Q: What does r²SCAN give for Y4AsSe3 (space group I4/mmm)?
A: The absorptive part of the interband relative permittivity at 0.5 eV is 44, the absorptive part of the interband relative permittivity at 0.75 eV is 8.1, the absorptive part of the interband relative permittivity at 1 eV is 3.0, the absorptive part of the interband relative permittivity at 1.25 eV is 1.7, the absorptive part of the interband relative permittivity at 1.5 eV is 1.3 and the absorptive part of the interband relative permittivity at 2 eV is 1.1.

Q: What does r²SCAN give for LiSr₂AlSi₂ (space group Ibam)?
A: The absorptive part of the interband relative permittivity at 0.5 eV is 4.6, the absorptive part of the interband relative permittivity at 0.75 eV is 5.5, the absorptive part of the interband relative permittivity at 1 eV is 5.1, the absorptive part of the interband relative permittivity at 1.25 eV is 5.6, the absorptive part of the interband relative permittivity at 1.5 eV is 7.3 and the absorptive part of the interband relative permittivity at 2 eV is 14.

Task: estimate the r²SCAN result for Nb₂PtS₅ (space group C2/m).
Answer: absorptive part of the interband relative permittivity at 0.5 eV 31, absorptive part of the interband relative permittivity at 0.75 eV 23, absorptive part of the interband relative permittivity at 1 eV 12, absorptive part of the interband relative permittivity at 1.25 eV 10, absorptive part of the interband relative permittivity at 1.5 eV 6.5 and absorptive part of the interband relative permittivity at 2 eV 6.0

Task: estimate the r²SCAN result for Zr₄RhCu (space group I422).
Answer: absorptive part of the interband relative permittivity at 0.5 eV 133, absorptive part of the interband relative permittivity at 0.75 eV 87, absorptive part of the interband relative permittivity at 1 eV 58, absorptive part of the interband relative permittivity at 1.25 eV 38, absorptive part of the interband relative permittivity at 1.5 eV 30 and absorptive part of the interband relative permittivity at 2 eV 22

Q: What does r²SCAN give for Hf2CuGe (space group P21/m)?
A: The absorptive part of the interband relative permittivity at 0.5 eV is 55, the absorptive part of the interband relative permittivity at 0.75 eV is 36, the absorptive part of the interband relative permittivity at 1 eV is 22, the absorptive part of the interband relative permittivity at 1.25 eV is 21, the absorptive part of the interband relative permittivity at 1.5 eV is 17 and the absorptive part of the interband relative permittivity at 2 eV is 13.

Task: estimate the r²SCAN result for Sr₄CaTa₃O₁₂ (space group Im-3m).
Answer: absorptive part of the interband relative permittivity at 0.5 eV 0.61, absorptive part of the interband relative permittivity at 0.75 eV 0.01, absorptive part of the interband relative permittivity at 1 eV 0.00, absorptive part of the interband relative permittivity at 1.25 eV 0.01, absorptive part of the interband relative permittivity at 1.5 eV 0.08 and absorptive part of the interband relative permittivity at 2 eV 0.80

Q: What does r2SCAN+rVV10 give for Y₅Sb₄Se (space group Immm)?
A: The absorptive part of the interband relative permittivity at 0.5 eV is 2.1, the absorptive part of the interband relative permittivity at 0.75 eV is 0.99, the absorptive part of the interband relative permittivity at 1 eV is 1.7, the absorptive part of the interband relative permittivity at 1.25 eV is 5.5, the absorptive part of the interband relative permittivity at 1.5 eV is 6.6 and the absorptive part of the interband relative permittivity at 2 eV is 10.

Task: estimate the r2SCAN+rVV10 result for Tl₈HgO₄ (space group C2/m).
Answer: absorptive part of the interband relative permittivity at 0.5 eV 0.06, absorptive part of the interband relative permittivity at 0.75 eV 2.7, absorptive part of the interband relative permittivity at 1 eV 5.3, absorptive part of the interband relative permittivity at 1.25 eV 6.9, absorptive part of the interband relative permittivity at 1.5 eV 7.6 and absorptive part of the interband relative permittivity at 2 eV 7.8

Q: What does r²SCAN give for ThRe4P2 (space group Cmmm)?
A: The absorptive part of the interband relative permittivity at 3 eV is 34 and the absorptive part of the interband relative permittivity at 5 eV is 15.

Task: estimate the r²SCAN result for Y₂AuAl (space group P4/mmm).
Answer: absorptive part of the interband relative permittivity at 3 eV 12 and absorptive part of the interband relative permittivity at 5 eV 5.2

Q: What does r²SCAN give for CoNi₂Ir (space group P2/m)?
A: The absorptive part of the interband relative permittivity at 0.5 eV is 94, the absorptive part of the interband relative permittivity at 0.75 eV is 64, the absorptive part of the interband relative permittivity at 1 eV is 56, the absorptive part of the interband relative permittivity at 1.25 eV is 45, the absorptive part of the interband relative permittivity at 1.5 eV is 36 and the absorptive part of the interband relative permittivity at 2 eV is 27.

Task: estimate the r²SCAN result for SrLa₂Pt₉ (space group R-3m).
Answer: absorptive part of the interband relative permittivity at 0.5 eV 82, absorptive part of the interband relative permittivity at 0.75 eV 41, absorptive part of the interband relative permittivity at 1 eV 31, absorptive part of the interband relative permittivity at 1.25 eV 33, absorptive part of the interband relative permittivity at 1.5 eV 35 and absorptive part of the interband relative permittivity at 2 eV 22

Q: What does r²SCAN give for Li₅Au₅Ge₂ (space group R-3m)?
A: The absorptive part of the interband relative permittivity at 0.5 eV is 25, the absorptive part of the interband relative permittivity at 0.75 eV is 32, the absorptive part of the interband relative permittivity at 1 eV is 36, the absorptive part of the interband relative permittivity at 1.25 eV is 31, the absorptive part of the interband relative permittivity at 1.5 eV is 28 and the absorptive part of the interband relative permittivity at 2 eV is 16.

Q: What does r²SCAN give for MgTi₄S₈ (space group C2/m)?
A: The absorptive part of the interband relative permittivity at 0.5 eV is 2.1, the absorptive part of the interband relative permittivity at 0.75 eV is 0.46, the absorptive part of the interband relative permittivity at 1 eV is 1.0, the absorptive part of the interband relative permittivity at 1.25 eV is 7.1, the absorptive part of the interband relative permittivity at 1.5 eV is 7.0 and the absorptive part of the interband relative permittivity at 2 eV is 8.6.

Q: What does r2SCAN+rVV10 give for TaSe2 (space group C2/m)?
A: The absorptive part of the interband relative permittivity at 0.5 eV is 16, the absorptive part of the interband relative permittivity at 0.75 eV is 14, the absorptive part of the interband relative permittivity at 1 eV is 15, the absorptive part of the interband relative permittivity at 1.25 eV is 17, the absorptive part of the interband relative permittivity at 1.5 eV is 20 and the absorptive part of the interband relative permittivity at 2 eV is 11.

Q: What does r²SCAN give for Hf₂RhPt (space group Cmcm)?
A: The absorptive part of the interband relative permittivity at 3 eV is 13 and the absorptive part of the interband relative permittivity at 5 eV is 13.